Simulation summary

We ran r²SCAN+rVV10 on CsCl-type TiZn and found that its calculated density is 6.25 g/cm3, its energy above the convex hull of competing phases is 31 meV/atom, its atomization energy per atom is 3.53 eV/atom and its total DOS at the Fermi energy is 0.22 per eV per atom.
When HoLuS3 [R32] is calculated with r²SCAN, the calculated density is 5.95 g/cm3 and the energy above the convex hull of competing phases is 17 meV/atom.
We ran GGA-PBEsol on ZnPd(CN)2 [Cmcm] and found that its calculated density is 3.91 g/cm3 and its total DOS at the Fermi energy is 0.08 per eV per atom.
When Cs2CuTaSe4 [C2] is calculated with r²SCAN+rVV10, the calculated density is 5.22 g/cm3, the energy above the convex hull of competing phases is -12 meV/atom and the atomization energy per atom is 4.26 eV/atom.
We ran GGA-PBE on L12 TiPt3 [Pm-3m] and found that its calculated density is 17.09 g/cm3, its energy above the convex hull of competing phases is 2 meV/atom, its atomization energy per atom is 6.33 eV/atom and its total DOS at the Fermi energy is 0.28 per eV per atom.
When Ti4N5 [Cmcm] is calculated with r²SCAN, the calculated density is 4.94 g/cm3, the energy above the convex hull of competing phases is 38 meV/atom, the atomization energy per atom is 6.45 eV/atom and the total DOS at the Fermi energy is 0.24 per eV per atom.
We ran r²SCAN+rVV10 on Dy3PbC [Pm-3m] and found that its calculated density is 10.13 g/cm3 and its total DOS at the Fermi energy is 0.41 per eV per atom.
When LiMn2Cr3O8 [R3m] is calculated with PBE+U, the calculated density is 4.39 g/cm3.